DFT results

When a (0001)-oriented film of TaGe₂ (about 9 Å thick) is calculated with r2SCAN meta-GGA, the work function Φ is 4.4 eV. We ran DFT (PBEsol) on the (10-10) surface of VTaC2 (R-3m) (5.3 Å film) and found that its work function Φ is 4.3 eV. When the (110) surface of rock-salt ZnO (Fm-3m) (7.7 Å film) is calculated with PW91, the work function Φ is 5.1 eV. Experiment gives ZnO (P63mc) a work function of 4.3 eV (approximate, electron transport layer). We ran DFT-LDA on a WMoN₂(100) slab (Pnnm, orthorhombic) (9.8 Å film) and found that its work function Φ is 4.8 eV. We ran PBE+D3(BJ) on a nanosheet of NbWS₄ (Cm, monoclinic) (1 layer) and found that its work function Φ is 5.8 eV. When a (001)-oriented film of Sn (about 9 Å thick) is calculated with DFT-LDA, the work function Φ is 4.1 eV. We ran DFT (PBEsol) on a L11 PtCu(101̄0) slab (6.2 Å film) and found that its work function Φ is 5.3 eV. We ran DFT-LDA on an Ag₂PdSn(001) slab (Pmmn, orthorhombic) (10.3 Å film) and found that its work function Φ is 4.9 eV. We ran DFT (PBE) on the (10-10) surface of α-Zr (P63/mmc) (13.8 Å film) and found that its work function Φ is 3.8 eV. In the lab, Zr (α, P63/mmc) shows a work function of 4.05 eV. When Si_Sc in a sheet of ScTeCl (under +1% of biaxial strain in its plane, 25% Si) is calculated with DFT (PBE), the work function Φ is 4.8 eV. We ran r2SCAN meta-GGA on an Ag₂Cd(110) slab (Immm, orthorhombic) (9.8 Å film) and found that its work function Φ is 4.4 eV. When a sheet of 1T-TiSe2 (P-3m1) (2 layers) is calculated with DFT-LDA, the work function Φ is 5.5 eV. We ran PBE+D4 on a 4H-Cu(0001) slab (10.5 Å film) and found that its work function Φ is 4.7 eV. In the lab, Cu (Fm-3m) shows a work function of 4.5 eV (approximate value). When the (11-20) surface of NiAgIn3 (P3m1) (4.6 Å film) is calculated with DFT-LDA, the work function Φ is 4.4 eV. We ran DFT (PBE) on a (110) film of MnO (about 9 Å thick, with Cd for the outermost Mn) and found that its work function Φ is 4.4 eV. We ran DFT-LDA on a Pt₂GeSi(100) slab (Pmn2₁, orthorhombic) (7.3 Å film) and found that its work function Φ is 5.0 eV.